Simulation summary

## Cr7Se8 (C2/m), (11-1) facet
DFT-r2SCAN results
E_vac − EF: 4.4 eV

## HfZr5N5 (C2/m), neutral v(N), N-rich
DFT-r2SCAN results
ΔEf: 3.7 eV

## LiPdCu (P3m1), (0001) facet
RPA, on RPBE's structures results
adsorption energy of OH in the random phase approximation: -1.16 eV

## NaGdTi2O6 (Pmn21)
r2SCAN+U results
formation enthalpy: -3.3 eV/atom